First-principles data

Within ωB97M-V//PBE0-D3(BJ), gaseous Pt(guan)2 (guan: N,N'-diisopropyl-2-dimethylamidoguanidinato) is found to have a multiplicity (2S + 1) of the ground state of 1.
gaseous SO2(OH)⁺ (cation of: hydroxodioxosulfur) was studied in ωB97M-V//ωB97X-D3(BJ), where its multiplicity of the most stable spin state equals 1.
Within ωB97M-V//PBE0-D3(BJ), gaseous Cr(CO)5(PF3) is found to have a multiplicity (2S + 1) of the ground state of 1.
Within ωB97M-V//ωB97X-D3(BJ), gaseous AlMe(AsH3) (name: (arsine)(methyl)aluminium) is found to have a multiplicity of the most stable spin state of 1.
Within ωB97M-V//ωB97X-D3(BJ), gaseous Fe(CO)3⁺ (cation of: tricarbonyliron) is found to have a multiplicity of the most stable spin state of 4.
gaseous MnMe(CO) (name: carbonyl(methyl)manganese) was studied in ωB97M-V//ωB97X-D3(BJ) (remark: a structure keeps a stray imaginary mode), where its multiplicity of the most stable spin state equals 5.
Within ωB97M-V//ωB97X-D3(BJ), gaseous PdMe (name: methylpalladium) is found to have a multiplicity of the most stable spin state of 2.
gaseous Cr(CO)5(thf) (thf: tetrahydrofuran) was studied in ωB97M-V//PBE0-D3(BJ), where its multiplicity (2S + 1) of the ground state equals 1.
gaseous MoBr(CO)4⁻ (anion of: bromotetracarbonylmolybdenum) was studied in ωB97M-V//ωB97X-D3(BJ), where its multiplicity of the most stable spin state equals 1.
gaseous OsF⁻ (anion of: osmium monofluoride) was studied in ωB97M-V//ωB97X-D3(BJ), where its multiplicity of the most stable spin state equals 5.
Within ωB97M-V//ωB97X-D3(BJ), gaseous Rh(PF3)⁻ (anion of: (trifluorophosphine)rhodium) is found to have a multiplicity of the most stable spin state of 1.
Within ωB97M-V//ωB97X-D3(BJ), gaseous Cr(CO)2⁺ (cation of: dicarbonylchromium) is found to have a multiplicity of the most stable spin state of 6.
gaseous Mo(EtCp)(CO)2⁻ (anion of: dicarbonyl(ethylcyclopentadienyl)molybdenum) was studied in ωB97M-V//ωB97X-D3(BJ), where its multiplicity of the most stable spin state equals 1.
Within ωB97M-V//ωB97X-D3(BJ), gaseous MoCpH(CO)2 (name: dicarbonyl(cyclopentadienyl)hydridomolybdenum) (remark: a ground state's spin is unsure) is found to have a multiplicity of the most stable spin state of 1.
gaseous ZrEtCl⁺ (cation of: chloro(ethyl)zirconium) was studied in ωB97M-V//ωB97X-D3(BJ), where its multiplicity of the most stable spin state equals 2.
Within ωB97M-V//PBE0-D3(BJ), gaseous Cu(hfac)2 (hfac: hexafluoroacetylacetonato) is found to have a multiplicity (2S + 1) of the ground state of 2.
gaseous Fe(acnac)2 (acnac: 4-methylamino-3-penten-2-onato) was studied in ωB97M-V//PBE0-D3(BJ), where its multiplicity (2S + 1) of the ground state equals 5.
gaseous GeHF (name: fluorogermylene) was studied in ωB97M-V//ωB97X-D3(BJ), where its multiplicity of the most stable spin state equals 1.
Within ωB97M-V//ωB97X-D3(BJ), gaseous RhO3⁻ (anion of: rhodium trioxide) is found to have a multiplicity of the most stable spin state of 3.
gaseous MoOS (name: oxosulfidomolybdenum) was studied in ωB97M-V//ωB97X-D3(BJ), where its multiplicity of the most stable spin state equals 3.
gaseous Ir(CO) (name: carbonyliridium) was studied in ωB97M-V//ωB97X-D3(BJ), where its multiplicity of the most stable spin state equals 2.
Within ωB97M-V//ωB97X-D3(BJ), gaseous ZrCpF2⁻ (anion of: (cyclopentadienyl)difluorozirconium) is found to have a multiplicity of the most stable spin state of 1.
Within ωB97M-V//ωB97X-D3(BJ), gaseous CoHCl⁺ (rearranged, cation of: chlorohydridocobalt) is found to have a multiplicity of the most stable spin state of 3.
gaseous Co(tfac)3 (tfac: trifluoroacetylacetonato) was studied in ωB97M-V//PBE0-D3(BJ), where its multiplicity (2S + 1) of the ground state equals 1.